First-principles data

When the reaction chd* → cyclo[CH2CHCHCHCHCH]* + H* on Mo(110) precovered with 3.6 N(CH3)2 per nm² (1.12 nm² cell, chd: 1,3-cyclohexadiene) is calculated with harmonic transition-state theory on optB88-vdW//rev-vdW-DF2 (remark: the same calculation in rev-vdW-DF2 missed its lab check on clean surfaces' barriers; the layer rearranges into a higher form than its reference, and a lower one may exist; any barrier to entering the layer is left out; may be too fast, as any rise to the separated fragments isn't counted), the log₁₀ of the reaction probability per gas-surface collision at 300 °C, without blocking by the layer is 0.0.
When a surface N atom (bonded to 2 H and 2 Si; donating an H bond to Br; 0.8 Å below the adsorbate-free surface's top heavy atom) beside reacted HBr (split into Br (with no bond to the surface) and H (on N)) on amorphous Si3N4 with 4.3 F and 4.3 NH per nm² (coverage 0.86 per nm²) is calculated with r2SCAN ΔSCF on r2SCAN+rVV10 geometries (remark: its lab check passed, but had no case like this; one small patch, and a learned potential made the glass; the surface is metastable, as it has a lower form; other products may be lower), the N 1s binding energy (referenced to the vacuum level of the adsorbate-free surface, calibrated to one measured line) is 404.57 eV, the XPS chemical shift of N 1s from the substrate component is 1.76 eV, the initial-state term of ΔEB(N 1s) relative to the substrate line is 1.36 eV and the N 1s XPS shift due to final-state effects, measured from the substrate's own peak is 0.40 eV.